Simulation summary

- InB5N3P3 [Amm2, No. 38]: PET-OMat-S+D3(BJ) (machine-learned potential) (remark: without LO-TO splitting) top zone-centre optical mode 1617 cm^-1